Computed values

With DD-RSH-CAM, we obtain for S vacancy in Mg6Se5S in C2/m (remark: further charges may be stable) a (+2/+1) defect level above the top of the valence band of 2.40 eV, a (+2/+1) defect level below the bottom of the conduction band of 0.84 eV, a (+1/0) defect level above the top of the valence band of 2.52 eV and a (+1/0) defect level below the bottom of the conduction band of 0.71 eV.
Calculations on Ga migration by the vacancy mechanism in ZnS in F-43m (zinc-blende, on Zn's site, paired with a vacancy of Zn, charge -1) with HSE06 yield a ΔEm for 3D migration of 1.64 eV and a peak energy of the highest guest-atom jump of 1.64 eV.